Simulation summary

formula, symmetry, theory, remark, conduction-band effective mass [mₑ]
beryllium zinc telluride BeZnTe2, #31, WC, -, 0.38
scandium gallium nitride Sc5GaN6, #8, r²SCAN, doubtful, 0.94
CsK2Ag3C6, C2/m, PBEsol, doubtful: it relaxed to a cell whose proportions differ from the given one's by over 8%, 0.50
SnAsS3, #148, PBEsol, -, 0.44